Simulation summary

compound, system, theory, remark, equilibrium charge state at E_F = E_VBM of Ge [e], stable charge state with the Fermi level at the conduction band minimum of Ge [e]
threefold-coordinated Ge atom with three O neighbors and a dangling bond in the vicinity of the nitrided-GeO2/Ge(001) interface, "within non-crystalline GeO2, 5.1 Å from interface no. 1", TASK, one site in one model; shallow levels aren't counted, 0.00, -1